First-principles data

Task: estimate the OFR2 result for neutral antisite As on the Ga sublattice (next to 4 P) in Ga<sub>6</sub>P<sub>4</sub>SbAs [C222, No. 21] (48-site supercell, all Δμ = 0 relative to the elemental phases) (remark: doubtful: it includes the strain energy of another functional's geometry).
Answer: defect formation energy 2.31 eV

Q: What does GGA-PBEsol give for Hg substituting for Cd in stannite Cu2CdGeSe4 [I-42m] (1 in 5)?
A: The energy of substitution is 0.66 eV.

Task: estimate the r²SCAN result for VGa<sub>2</sub>O<sub>4</sub> [Imma, No. 74].
Answer: D(E) averaged from about 0.4 eV below to about 0.4 eV above E<sub>F</sub> 0.321 states/eV per atom and largest local magnetic moment (spin contribution) 2.230 μ_B

Task: estimate the HISS+SOC result for the (100) facet of ZrIrSi [Pnma, No. 62] (film thickness 9.8 Å).
Answer: D(E) averaged from about 0.2 eV below to about 0.2 eV above E<sub>F</sub> 0.278 states/eV per atom

Task: estimate the TM result for Sr<sub>2</sub>TiNbB<sub>8</sub> [Immm, No. 71] (remark: doubtful: it includes the strain energy of another functional's geometry).
Answer: mixing energy relative to SrNbB<sub>4</sub> and SrTiB<sub>4</sub> in the P6/mmm structure -2.410 meV per atom

Q: What does SOGGA give for the (110) facet of MoPd<sub>2</sub> [Cmcm, No. 63] (film thickness 8.3 Å)?
A: The D(E) averaged from about 0.2 eV below to about 0.2 eV above E<sub>F</sub> is 1.071 states/eV per atom.

Task: estimate the HSE result for the (010) facet of InAl<sub>4</sub>P<sub>2</sub>As<sub>3</sub> [Cm, No. 8] (film thickness 4.0 Å).
Answer: E<sub>surf</sub> 0.64 J/m²

Task: estimate the optB88-vdW result for a Sn atom occupying a Sb lattice site in Hf<sub>3</sub>Sb [P1, No. 1] (substitution level 1/8).
Answer: D(E) averaged from about 0.4 eV below to about 0.4 eV above E<sub>F</sub> 0.671 states/eV per atom

Q: What does HSE give for the (100) facet of Ta<sub>2</sub>VRu<sub>5</sub> [Pbam, No. 55] (film thickness 5.3 Å) (remark: doubtful: it includes the strain energy of another functional's geometry)?
A: The E<sub>surf</sub> is 3.32 J/m².

Q: What does GGA-PBEsol give for Cs<sub>3</sub>CuF<sub>6</sub> [P-1, No. 2]?
A: The computed max. energy gap near E<sub>F</sub> is 4.126 eV and the computed energy gap between occupied and unoccupied states is 1.018 eV.

Q: What does r²SCAN give for a Bi atom occupying a Sb lattice site in Zn<sub>3</sub>SbI<sub>3</sub> [Pm, No. 6] (substitution level 1/4)?
A: The lattice parameter along the a axis is 7.235 Å, the unit-cell edge length b is 4.421 Å, the c lattice constant is 7.577 Å, the average distance from the dopant site to its 4 nearest neighbors is 2.621 Å and the atomic volume change ΔΩ/Ω<sub>0</sub> is 0.952 %.

Task: estimate the GGA-PBEsol result for VGeO<sub>4</sub> [I4<sub>1</sub>md, No. 109] (remark: doubtful: the cell and its end members may not have kept one structure).
Answer: mixing energy relative to GeO<sub>2</sub> and VO<sub>2</sub> in the P42/mnm structure 37.91 meV per atom

Q: What does GGA-PBEsol give for CsTmS2 [R-3m]?
A: The largest local magnetic moment (spin contribution) is 1.645 μ_B.

Task: estimate the GGA-PBEsol result for the (100) surface of ScTaO4 [Pmn21] (5.9 Å film).
Answer: E<sub>surf</sub> 0.54 J/m²

Task: estimate the r²SCAN result for the (0001) facet of Mg<sub>2</sub>PtSn [P6<sub>3</sub>/mmc, No. 194] (film thickness 16.9 Å) (remark: doubtful).
Answer: D(E) averaged from about 0.2 eV below to about 0.2 eV above E<sub>F</sub> 0.284 states/eV per atom

Q: What does HSE give for Co<sub>2</sub>Sb<sub>3</sub> [R-3c, No. 167] (remark: doubtful: the average over energy may be far from the value at the Fermi level itself, and can even change the other way)?
A: The D(E) averaged from about 0.4 eV below to about 0.4 eV above E<sub>F</sub> is 0.460 states/eV per atom.